formula	space group	theory	formation energy from the elements [eV/atom]
La2Co3	Cmce	DFT-r2SCAN	-0.02
MoCo2Ru	Pmm2	DFT-r2SCAN	0.12